Simulation summary

[DFT (r2SCAN)] orthorhombic ScRuIrIn in Pmmm: electrons per atom (filled shells, Sc 3d) = 1.8, band centre from the Fermi level (filled shells, Sc 3d) = -2.40 eV, electrons per atom (filled shells, Ru 4d) = 7.5, band centre from the Fermi level (filled shells, Ru 4d) = -1.62 eV, electrons per atom (filled shells, Ir 5d) = 8.1, band centre from the Fermi level (filled shells, Ir 5d) = -2.51 eV
[DFT (r2SCAN)] orthorhombic Mg₅Rh₂Pd in Pbam: electrons per atom (filled shells, Rh 4d) = 9.0, band centre from the Fermi level (filled shells, Rh 4d) = -2.10 eV, electrons per atom (filled shells, Pd 4d) = 9.7, band centre from the Fermi level (filled shells, Pd 4d) = -3.57 eV
[DFT (r2SCAN)] monoclinic Ag₃Cl₂F₃ in Cm: electrons per atom (filled shells, Ag 4d) = 9.6, band centre from the Fermi level (filled shells, Ag 4d) = -2.68 eV, electrons per atom (filled shells, Cl 3p) = 5.4, band centre from the Fermi level (filled shells, Cl 3p) = -3.25 eV, electrons per atom (filled shells, F 2p) = 5.7, band centre from the Fermi level (filled shells, F 2p) = -3.68 eV
[DFT (r2SCAN)] cubic SrLaRh₄ in F4̄3m: electrons per atom (filled shells, La 5d) = 2.3, band centre from the Fermi level (filled shells, La 5d) = -2.30 eV, electrons per atom (filled shells, La 4f) = 0.2, band centre from the Fermi level (filled shells, La 4f) = -1.54 eV, electrons per atom (filled shells, Rh 4d) = 8.4, band centre from the Fermi level (filled shells, Rh 4d) = -2.06 eV